{"formula": "HfSn2O6", "sg": "P-31m", "xc": "SevenNet-l3i5 (machine-learned potential)", "remark": "without LO-TO splitting", "highest phonon wavenumber at q = 0 (without LO–TO splitting) [cm⁻¹]": 690}
{"formula": "GaLaPd₂", "sg": "R-3m", "xc": "r²SCAN", "remark": "without LO-TO splitting", "highest phonon wavenumber at q = 0 (without LO–TO splitting) [cm⁻¹]": 191}
{"formula": "Rb2ZrCl2I4", "sg": "C2/m", "xc": "r²SCAN", "remark": "without LO-TO splitting", "highest phonon wavenumber at q = 0 (without LO–TO splitting) [cm⁻¹]": 307}
{"formula": "AgPtY₂", "sg": "Fm-3m", "xc": "r²SCAN", "remark": "without LO-TO splitting", "highest phonon wavenumber at q = 0 (without LO–TO splitting) [cm⁻¹]": 171}
{"formula": "ordered KNa₀.₅Li₀.₅ZnSe₂", "sg": "C222", "xc": "PET-OMAD-S (machine-learned potential)", "remark": "without LO-TO splitting", "highest phonon wavenumber at q = 0 (without LO–TO splitting) [cm⁻¹]": 395}
{"formula": "BaSr3O4", "sg": "Pm-3m", "case": "+2% biaxial strain in the (001) plane, other dimensions held", "xc": "HSE06", "remark": "without LO-TO splitting", "highest phonon wavenumber at q = 0 (without LO–TO splitting) [cm⁻¹]": 303}
{"formula": "AlTi", "sg": "Pmma", "xc": "PET-OMAD-S (machine-learned potential)", "remark": "without LO-TO splitting", "highest phonon wavenumber at q = 0 (without LO–TO splitting) [cm⁻¹]": 429}
{"formula": "PbGe2Si5", "sg": "Pmm2", "xc": "r²SCAN", "remark": "without LO-TO splitting", "highest phonon wavenumber at q = 0 (without LO–TO splitting) [cm⁻¹]": 462}